{"compound": "TaNbMo", "space_group": "Fmm2", "method": "r²SCAN", "second-order elastic constant C44 [GPa]": 82.6, "second-order elastic constant C55 [GPa]": 81.9, "second-order elastic constant C66 [GPa]": 28.1}
{"compound": "high-pressure uranium trioxide", "method": "r²SCAN", "second-order elastic constant C44 [GPa]": 34.8, "second-order elastic constant C55 [GPa]": 47.4, "second-order elastic constant C66 [GPa]": 97.1}
{"compound": "La2NiP2", "space_group": "P63/mmc", "method": "r²SCAN", "second-order elastic constant C11 [GPa]": 151, "second-order elastic constant C12 [GPa]": 64.6, "second-order elastic constant C13 [GPa]": 71.4, "second-order elastic constant C33 [GPa]": 148, "second-order elastic constant C44 [GPa]": 59.3}
{"compound": "Au2BaF12", "space_group": "P-4m2", "method": "r²SCAN+rVV10", "remark": "elastically unstable", "second-order elastic constant C11 [GPa]": 19.9, "second-order elastic constant C12 [GPa]": 21.6, "second-order elastic constant C13 [GPa]": 14.0, "second-order elastic constant C33 [GPa]": 27.6, "second-order elastic constant C44 [GPa]": -0.4, "second-order elastic constant C66 [GPa]": 11.5}
{"compound": "BiZr7", "space_group": "Fm-3m", "method": "r²SCAN", "second-order elastic constant C11 [GPa]": 119, "second-order elastic constant C12 [GPa]": 83.9, "second-order elastic constant C44 [GPa]": 58.0}
{"compound": "Co3F4O2", "space_group": "P21/c", "method": "r²SCAN+U", "second-order elastic constant C46 [GPa]": -2.1}
{"compound": "La3Pd4Zn2", "space_group": "C2/m", "method": "r²SCAN", "second-order elastic constant C11 [GPa]": 84.4, "second-order elastic constant C12 [GPa]": 81.0, "second-order elastic constant C13 [GPa]": 64.7, "second-order elastic constant C22 [GPa]": 123, "second-order elastic constant C23 [GPa]": 75.3, "second-order elastic constant C33 [GPa]": 90.1}
{"compound": "AsBi3Te2", "space_group": "C2/c", "method": "r²SCAN+rVV10", "second-order elastic constant C46 [GPa]": 21.1}
{"compound": "TaPt2Cu2", "space_group": "C2/m", "method": "r²SCAN", "second-order elastic constant C44 [GPa]": 114, "second-order elastic constant C55 [GPa]": 68.3, "second-order elastic constant C66 [GPa]": 122, "second-order elastic constant C15 [GPa]": 11.0, "second-order elastic constant C25 [GPa]": 0.6, "second-order elastic constant C35 [GPa]": -36.5}
{"compound": "beta-Li3TaO4", "space_group": "C2/c", "method": "r²SCAN", "second-order elastic constant C44 [GPa]": 94.6, "second-order elastic constant C55 [GPa]": 96.2, "second-order elastic constant C66 [GPa]": 88.3, "second-order elastic constant C15 [GPa]": -10.6, "second-order elastic constant C25 [GPa]": -2.5, "second-order elastic constant C35 [GPa]": -15.9}
{"compound": "AlGa2Te3", "space_group": "C2/m", "method": "r²SCAN+rVV10", "second-order elastic constant C46 [GPa]": 7.9}
{"compound": "double perovskite strontium aluminum niobate", "method": "r²SCAN", "second-order elastic constant C11 [GPa]": 315, "second-order elastic constant C12 [GPa]": 119, "second-order elastic constant C44 [GPa]": 128}
{"compound": "Ge2LaRh2", "space_group": "P4/nmm", "method": "r²SCAN", "second-order elastic constant C11 [GPa]": 205, "second-order elastic constant C12 [GPa]": 99.1, "second-order elastic constant C13 [GPa]": 114, "second-order elastic constant C33 [GPa]": 197, "second-order elastic constant C44 [GPa]": 57.3, "second-order elastic constant C66 [GPa]": 40.7}
{"compound": "BaEu2NiO5", "space_group": "Immm", "method": "r²SCAN+U", "second-order elastic constant C44 [GPa]": 43.6, "second-order elastic constant C55 [GPa]": 86.1, "second-order elastic constant C66 [GPa]": 43.7}
{"compound": "potassium hexafluororhenate(IV)", "space_group": "P-3m1", "method": "r²SCAN", "second-order elastic constant C11 [GPa]": 61.1, "second-order elastic constant C12 [GPa]": 22.8, "second-order elastic constant C13 [GPa]": 22.3, "second-order elastic constant C33 [GPa]": 47.3, "second-order elastic constant C44 [GPa]": 15.3, "second-order elastic constant C14 [GPa]": -1.9}
{"compound": "La4Ti3O12", "space_group": "P-1", "method": "r²SCAN", "second-order elastic constant C44 [GPa]": 80.9, "second-order elastic constant C55 [GPa]": 75.6, "second-order elastic constant C66 [GPa]": 75.5, "second-order elastic constant C14 [GPa]": 5.2, "second-order elastic constant C15 [GPa]": 1.0, "second-order elastic constant C16 [GPa]": 4.3}
{"compound": "FrTaB2O6", "space_group": "Pmn21", "method": "r²SCAN", "second-order elastic constant C44 [GPa]": 8.1, "second-order elastic constant C55 [GPa]": 99.0, "second-order elastic constant C66 [GPa]": 14.4}
{"compound": "CuTi3", "space_group": "P4/mmm", "method": "r²SCAN", "second-order elastic constant C11 [GPa]": 204, "second-order elastic constant C12 [GPa]": 62.9, "second-order elastic constant C13 [GPa]": 106, "second-order elastic constant C33 [GPa]": 172, "second-order elastic constant C44 [GPa]": 77.4, "second-order elastic constant C66 [GPa]": 43.5}
{"compound": "Ge2IrY", "space_group": "Immm", "method": "r²SCAN", "second-order elastic constant C11 [GPa]": 215, "second-order elastic constant C12 [GPa]": 62.7, "second-order elastic constant C13 [GPa]": 107, "second-order elastic constant C22 [GPa]": 275, "second-order elastic constant C23 [GPa]": 85.5, "second-order elastic constant C33 [GPa]": 203}
{"compound": "C24H46Cl2P2Pd", "space_group": "P-1", "method": "r²SCAN+rVV10", "second-order elastic constant C11 [GPa]": 16.8, "second-order elastic constant C12 [GPa]": 7.9, "second-order elastic constant C13 [GPa]": 10.0, "second-order elastic constant C22 [GPa]": 24.5, "second-order elastic constant C23 [GPa]": 10.8, "second-order elastic constant C33 [GPa]": 17.4}
{"compound": "ordered Mn3Ge0.5Si0.5", "space_group": "Amm2", "method": "r²SCAN", "second-order elastic constant C11 [GPa]": 227, "second-order elastic constant C12 [GPa]": 45.1, "second-order elastic constant C13 [GPa]": 20.3, "second-order elastic constant C22 [GPa]": 180, "second-order elastic constant C23 [GPa]": 66.7, "second-order elastic constant C33 [GPa]": 204}
{"compound": "C5H8N2", "space_group": "P21/c", "method": "r²SCAN+rVV10", "second-order elastic constant C44 [GPa]": 7.4, "second-order elastic constant C55 [GPa]": 7.6, "second-order elastic constant C66 [GPa]": 6.5, "second-order elastic constant C15 [GPa]": -0.7, "second-order elastic constant C25 [GPa]": -0.8, "second-order elastic constant C35 [GPa]": -4.6}
{"compound": "AuO4Pd2", "space_group": "I41/a", "method": "r²SCAN", "second-order elastic constant C11 [GPa]": 249, "second-order elastic constant C12 [GPa]": 107, "second-order elastic constant C13 [GPa]": 103, "second-order elastic constant C33 [GPa]": 229, "second-order elastic constant C44 [GPa]": 43.7, "second-order elastic constant C66 [GPa]": 71.1}
{"compound": "BaIr4S8", "space_group": "C2/m", "method": "r²SCAN", "second-order elastic constant C11 [GPa]": 168, "second-order elastic constant C12 [GPa]": 83.0, "second-order elastic constant C13 [GPa]": 79.7, "second-order elastic constant C22 [GPa]": 243, "second-order elastic constant C23 [GPa]": 66.1, "second-order elastic constant C33 [GPa]": 203}